DFT results

bare (-111) surface of monoclinic HfO₂, surface O atom (bonded to 2 Hf, and to Si of the adsorbate; level with the adsorbate-free surface's top heavy atom) beside intact adsorbed trisilylamine, coverage = 0.76/nm2; r2SCAN on r2SCAN+rVV10 geometries (remark: at best metastable, as a reacted form is lower); O Bader charge (ground state) -1.47 e; Q_Bader of O (final state, incl. core-hole charge) -0.88 e
hydrogen at an interstitial site near the junction of orthorhombic-phase Hf₀.₅Zr₀.₅O₂(100) and amorphous Al₂O₃, host a-Al₂O₃, depth from interface 1: 1.4 Å, bonded neighbors: 1 O at q = +1, 1 Hf and 1 Zr at q = -1; HISS (remark: one site in one model; a metastable level in HSE06; the H stays a proton, with its electrons on the stack's own atoms; its depth differs with its charge; the same calculation in HSE06 missed its lab check); defect charge transition energy (+1/0) above the valence band edge of orthorhombic Hf₀.₅Zr₀.₅O₂ 5.99 eV; defect charge transition energy (0/-1) above the valence band edge of orthorhombic Hf₀.₅Zr₀.₅O₂ 3.88 eV
rhenium (No. 194), unsupported Ø 0.46 nm nanowire with [0001] axial orientation, made, 5 atoms per unit cell, T = 300 K, transport along the wire axis; r2SCAN (remark: not checked against measurements; the relaxation wasn't fully converged; magnetic here, unlike the bulk, perhaps spuriously; gapped, so only thermal carriers conduct and the value is very unsure; a lower magnetic state may have been missed); G_ball 0.129 G₀; Sharvin conductance per unit cross section G_Sh/A 0.0609 ×10¹⁵ S/m²; per-area ballistic conductance ratio (G/A)/(G/A)_bulk 0.0403; (σ/τ)/(σ/τ)_bulk at equal constant τ 0.0084
beta-silicon nitride, Hg_Si center, charge +1, spin 3/2, about C1 symmetry, nucleus: N with 2 Si at 1.71 Å and 1 Hg at 2.15 Å, 3.19 Å from the atom with the most spin; HSE06 (remark: the ground state is unsure); smallest-magnitude principal value of the ¹⁴N hyperfine tensor -2.82 MHz; intermediate-magnitude principal value of the ¹⁴N hyperfine tensor -3.47 MHz; ¹⁴N hyperfine A-tensor eigenvalue with the largest absolute value 27.2 MHz; core contribution to A_iso(¹⁴N) -10.3 MHz
A-lanthanum oxide, Ca_La–V_La, most stable configuration on the diffusion path; r2SCAN (remark: the pair may not be bound; a rival form or path lies close; an unsure charge correction; not checked against measurements); Ω_rel for q = -4 with E_F at the valence-band maximum 6.8 Å³; V_rel (q = -4, E_F = CBM) 5.7 Å³
gaseous MnCp(CO)2(PF3)⁻, doublet, anion of: dicarbonyl(cyclopentadienyl)(trifluorophosphine)manganese; ωB97X-D3(BJ); E_ZPE 2.991 eV
InAlP2 (P-4m2) with C on 1.56% of the P sites (3.4×10²⁰ cm⁻³), ordered alloy, periodic array of neutral dopants, at the undoped r2SCAN lattice, no spin-orbit coupling; TASK on r2SCAN geometries (remark: not checked against measurements); Fermi level penetration into the valence band (rigid bands of the pure host, same hole density) 0.155 eV; Fermi-level density of states N(E_F) for the same number of holes in rigid host bands 4.1e+21 per eV per cm³
bixbyite indium oxide (No. 206), vanadium at the indium position, charge 0, spin 1, on the In site with 6 O at a mean 2.19 Å, about C2 symmetry, nucleus: V with 6 O at 2.02 to 2.15 Å, part of the defect and with the most spin; PBEsol on HSE06 geometries (remark: transition-metal guests' couplings missed their lab check; the orbital term is left out, and may be large); isotropic hyperfine constant a_iso of vanadium-51 -90.8 MHz; vanadium-51 axial hyperfine parameter b (with A∥ = a + 2b) 19.5 MHz
clean (111) surface of aluminum, surface Al atom (bonded to 9 Al, and to Cl of the adsorbate; 0.2 Å above the adsorbate-free surface's top heavy atom) beside the adsorbed product of the step SiH2Cl* → SiH2* + Cl* (earlier: SiH2Cl2 dissociates at its bond to Cl), coverage = 0.91/nm2; RPBE ΔSCF on r2SCAN+rVV10 geometries (remark: its lab check passed, but had no case like this; the product may have lower forms); Al 2p3/2 binding energy (referenced to the Fermi level, calibrated to one measured line) 73.03 eV; Al 2p3/2 binding energy shift relative to the substrate peak 0.39 eV
reduced-density amorphous InGaZnO₄ (ρ = 4.75 g cm⁻³), O atom (bonded to 2 Ga and 1 Zn; 2.56 Å from the defect) at an O vacancy holding two H (charge 0; as two H on metals; the missing O was bonded to 2 In, 1 Ga and 1 Zn; nearest metals In at 2.0 Å, Ga at 2.3 Å, Zn at 2.6 Å, In at 2.6 Å and Zn at 3.5 Å); HSE06 on r2SCAN geometries (remark: such values missed their lab check; a learned potential made the glass; includes a lasting rearrangement of the glass); ¹⁷O NMR quadrupolar coupling parameter C_Q 5.20 MHz
bare AlN(10-10) surface, Hf atom (bonded to 4 N, and to 2 N of the surface) of intact adsorbed Hf(NMe2)4, coverage = 0.59/nm2; PBEsol ΔSCF on r2SCAN+rVV10 geometries (remark: its lab check passed, but had no case like this; partly dissociated, with a bond stretched by over 18%; its calibration, in a metal, may not carry over; less sure for a transition metal in a compound); BE(Hf 4f7/2) relative to E_vac of the surface prior to adsorption (single-line experimental calibration) 21.17 eV
amorphous In-Ga-Zn oxide (In:Ga:Zn = 1:3:6), Ga atom (with a share of the trapped electrons; neighbours O at 1.91, 1.92 and 1.96 Å; nearest metal Zn at 2.49 Å; 1.54 Å from the defect) at an O vacancy with one H 2.9 Å away (charge -1; as H on metal; the missing O was bonded to 1 Ga and 2 Zn; the metals nearest to the vacant site are Ga at 1.5 Å, Zn at 1.7 Å, Zn at 1.8 Å, Zn at 2.7 Å and Ga at 3.3 Å); r2SCAN ΔSCF (remark: not checked against measurements; a learned potential made the glass; metals trap two of the electrons, and in HSE06 such forms are almost never as stable as charge +1; without the cell's charged background, about 0.2 eV higher per unit of positive charge); E_B(Ga 2p) − ⟨E_B(Ga 2p, defect-free film)⟩ -0.48 eV
reaction H2* → 2 H* on Ni-terminated δ-Ni2Si(100) (axes b < a < c) precovered with 13.4 Si per nm², 1.05 nm² surface supercell; RPBE//rev-vdW-DF2 (remark: it binds differently on the clean surface); ΔE_TS relative to the clean surface (gas-phase reference for both) 0.75 eV
isolated Cs atom on defective free-standing ML InSe (one V_Se, upper face); RPBE on r2SCAN+rVV10 geometries (remark: the same calculation in r2SCAN+rVV10 missed its lab check); E_ads at the most favorable site, referenced to the isolated atom, positive for binding 2.02 eV; ΔE at the most stable site, relative to an adatom on the defect-free sheet -0.60 eV
α-alumina, N_O–Zn_Al, charge 0, spin 1, about C1 symmetry, nucleus: O with 4 Al at 1.85 to 2.01 Å, 2.63 Å from the atom with the most spin; HSE06; ¹⁷O HFC principal value A_ii (lowest in magnitude) -0.62 MHz; intermediate-magnitude principal value of the ¹⁷O hyperfine tensor -0.66 MHz; ¹⁷O HFC principal value A_ii (greatest in magnitude) -12.9 MHz; core-polarisation term of the isotropic ¹⁷O HFCC 3.06 MHz
one adsorbed N atom on the bare (110) surface of InP; PBEsol (remark: the same calculation in r2SCAN+rVV10 missed its lab check on barriers; the adatom is metastable, as it's lower once it enters or rearranges the surface; it may sink or react before it hops); adatom migration barrier for hopping in the most favorable direction 1.228 eV